First-principles data

V_O with 2 added H near the m-HfO2(001)/a-SiO2 interface, m-HfO2 side of interface 1, defect-interface separation 5.9 Å | r2SCAN (remark: one site in one model; a metastable level in HSE06; the passivant doesn't stay bonded at the defect; the same calculation in HSE06 missed its lab check) | E_t − E_V (+4/+3, m-HfO2) 2.64 eV